crystal  symmetry  case  functional  remark  E_surf [J m⁻²]
Pb2SeTe  P4/nmm, tetragonal  (110) face, 9.4 Å film  HSE12  doubtful: it includes the strain energy of another functional's geometry  0.20
Co3Si  Cmcm, orthorhombic  (010) face, 11.0 Å film  r²SCAN  -  2.34
BaSiF6  R-3m  (11-20) surface, 10.8 Å film  PBEsol  -  0.26
Bi2F8Fe  C2/m, monoclinic  (010) face, 7.3 Å film  HISS  doubtful: it includes the strain energy of another functional's geometry  0.40
AlB2-type BaGa2  -  (11-20) face, 17.5 Å film  TM  doubtful: it includes the strain energy of another functional's geometry  0.97
Ac2S2Te  P-3m1  (11-20) surface, 4.8 Å film  PBEsol  -  0.61
L21 GaPd2Sc  -  (110) face, 15.6 Å film  r²SCAN  -  1.28
IrRu5Ti6  Immm, orthorhombic  (001) face, 19.4 Å film  MACE-MPA-0 (machine-learned potential)  -  2.28